Calculated properties

Task: estimate the DFT (r2SCAN) result for Ti6Co7Ga16 (I4/mmm, No. 139).
Answer: B/G ratio 1.96

Task: estimate the DFT (r2SCAN) result for La2YPd4Ge3 (P-4m2, No. 115).
Answer: B/G ratio 5.04